Calculated properties

tetragonal cadmium diphosphide by an optimally tuned hybrid (PBE-based) → tuned amount of Fock exchange in the short range 21.3 %, Wannier spread Ω of the orbital used for tuning 2.13 Å²
Ag4HgGe2S7 (space group Cc) by an optimally tuned hybrid (PBE-based) → tuned amount of Fock exchange in the short range 27.7 %, Wannier spread Ω of the orbital used for tuning 2.33 Å²
AgZn2InTe4 (space group I-4) by an optimally tuned hybrid (PBE-based) → tuned amount of Fock exchange in the short range 32.0 %, Wannier spread Ω of the orbital used for tuning 3.37 Å²
Bi2Ge2S5 (space group P-3m1) by an optimally tuned hybrid (PBE-based) → tuned amount of Fock exchange in the short range 17.3 %, Wannier spread Ω of the orbital used for tuning 3.38 Å²
Sr2LaGa11O20 (space group Cm) by an optimally tuned hybrid (PBE-based) → tuned amount of Fock exchange in the short range 28.8 %, Wannier spread Ω of the orbital used for tuning 1.07 Å²
Cs2ZnSnTe4 (space group I-42m) by an optimally tuned hybrid (PBE-based) → tuned amount of Fock exchange in the short range 34.0 %, Wannier spread Ω of the orbital used for tuning 3.38 Å²
MgAl2GeN4 (space group I-42m) by an optimally tuned hybrid (PBE-based) → tuned amount of Fock exchange in the short range 25.5 %, Wannier spread Ω of the orbital used for tuning 1.33 Å²
ZnBeSi2N4 (space group I-4) by an optimally tuned hybrid (PBE-based) → tuned amount of Fock exchange in the short range 26.8 %, Wannier spread Ω of the orbital used for tuning 1.35 Å²
alpha-arsenic(III) selenide by an optimally tuned hybrid (PBE-based) → tuned amount of Fock exchange in the short range 25.8 %, Wannier spread Ω of the orbital used for tuning 2.87 Å²
MgZnSnO4 (space group Imma) by an optimally tuned hybrid (PBE-based) → tuned amount of Fock exchange in the short range 28.7 %, Wannier spread Ω of the orbital used for tuning 0.93 Å²
Al2GeTe (space group I-42d) by an optimally tuned hybrid (PBE-based) → tuned amount of Fock exchange in the short range 26.6 %, Wannier spread Ω of the orbital used for tuning 3.94 Å²
GeSb4Se7 (space group P-3m1) by an optimally tuned hybrid (PBE-based) → tuned amount of Fock exchange in the short range 19.4 %, Wannier spread Ω of the orbital used for tuning 5.36 Å²
LiAg2PS4 (space group I-42m) by an optimally tuned hybrid (PBE-based) → tuned amount of Fock exchange in the short range 29.5 %, Wannier spread Ω of the orbital used for tuning 3.33 Å²
K2ZrO3 (potassium metazirconate) (space group Pnma) by an optimally tuned hybrid (PBE-based) → tuned amount of Fock exchange in the short range 27.2 %, Wannier spread Ω of the orbital used for tuning 1.20 Å²
AgCSO3F3 (AgOTf) (space group R-3) by an optimally tuned hybrid (PBE-based) → tuned amount of Fock exchange in the short range 41.2 %, Wannier spread Ω of the orbital used for tuning 1.72 Å²
Ti3GeO8 (space group C222) by an optimally tuned hybrid (PBE-based) → tuned amount of Fock exchange in the short range 22.8 %, Wannier spread Ω of the orbital used for tuning 1.06 Å²
CdHf(BO3)2 (space group R-3) by an optimally tuned hybrid (PBE-based) → tuned amount of Fock exchange in the short range 31.2 %, Wannier spread Ω of the orbital used for tuning 0.91 Å²
SrGeSe2 (space group Pmc2_1) by an optimally tuned hybrid (PBE-based) → tuned amount of Fock exchange in the short range 28.3 %, Wannier spread Ω of the orbital used for tuning 2.65 Å²
LiBiSi2O6 (space group C2/c) by an optimally tuned hybrid (PBE-based) → tuned amount of Fock exchange in the short range 30.4 %, Wannier spread Ω of the orbital used for tuning 0.94 Å²
ZnInAsTe (space group Pmm2) by an optimally tuned hybrid (PBE-based) → tuned amount of Fock exchange in the short range 26.2 %, Wannier spread Ω of the orbital used for tuning 3.54 Å²
Ba4ZrO6 (space group R-3c) by an optimally tuned hybrid (PBE-based) → tuned amount of Fock exchange in the short range 23.4 %, Wannier spread Ω of the orbital used for tuning 1.72 Å²
AgHg2GaS4 (space group I-42m) by an optimally tuned hybrid (PBE-based) → tuned amount of Fock exchange in the short range 25.1 %, Wannier spread Ω of the orbital used for tuning 2.29 Å²
Y2ZrO5 (space group Cmc2_1) by an optimally tuned hybrid (PBE-based) → tuned amount of Fock exchange in the short range 27.6 %, Wannier spread Ω of the orbital used for tuning 1.20 Å²
CuHg2BS4 (space group I-4) by an optimally tuned hybrid (PBE-based) → tuned amount of Fock exchange in the short range 23.2 %, Wannier spread Ω of the orbital used for tuning 2.40 Å²
Zn2InSbO6 (space group R3) by an optimally tuned hybrid (PBE-based) → tuned amount of Fock exchange in the short range 24.2 %, Wannier spread Ω of the orbital used for tuning 1.00 Å²
ordered CuGa0.5Al0.5S2 (space group I-4) by an optimally tuned hybrid (PBE-based) → tuned amount of Fock exchange in the short range 25.5 %, Wannier spread Ω of the orbital used for tuning 3.47 Å²
CuPN2 (space group I-42d) by an optimally tuned hybrid (PBE-based) → tuned amount of Fock exchange in the short range 28.1 %, Wannier spread Ω of the orbital used for tuning 2.11 Å²
Al2BiP (space group I-42d) by an optimally tuned hybrid (PBE-based) → tuned amount of Fock exchange in the short range 28.7 %, Wannier spread Ω of the orbital used for tuning 4.26 Å²
Ag2ZnSiTe4 (space group I-4) by an optimally tuned hybrid (PBE-based) → tuned amount of Fock exchange in the short range 31.8 %, Wannier spread Ω of the orbital used for tuning 3.19 Å²
AgH7C5O2 (space group P2_1/c) by an optimally tuned hybrid (PBE-based) → tuned amount of Fock exchange in the short range 34.0 %, Wannier spread Ω of the orbital used for tuning 1.74 Å²
chalcopyrite MgSnAs2 by an optimally tuned hybrid (PBE-based) → tuned amount of Fock exchange in the short range 27.1 %, Wannier spread Ω of the orbital used for tuning 3.12 Å²